First-principles data

Q: What does HISS give for a C vacancy with added 2 H near the interface of nitrided SiO2 on the polar faces of 4H-SiC (interface 1 of nitrided SiO2 on Si-face 4H-SiC (0001), 3.8 Å into the 4H-SiC) (remark: one site in one model; the same calculation in HSE06 missed its lab check)?
A: The thermodynamic transition level ε(+2/+1) relative to the 4H-SiC valence band maximum is 1.81 eV, the thermodynamic transition level ε(+1/0) relative to the 4H-SiC valence band maximum is 1.91 eV and the thermodynamic transition level ε(0/-2) relative to the 4H-SiC valence band maximum is 3.45 eV.

Task: estimate the r²SCAN-D4/SMD//B3LYP-D4 with 12 explicit outer waters result for the aqueous complexation of [VO(H2O)5]²⁺ by C6H5O7³⁻ yielding [VO(C6H5O7)(H2O)2]⁻ plus 3 H2O (ligand, in any protonation state: citrate) (remark: the same calculation in ωB97M-V/SMD missed its lab check; the method's mean absolute error on like measurements is 2.9 log units; a structure keeps a stray imaginary mode).
Answer: log10 of the stability constant at 25 °C 15.4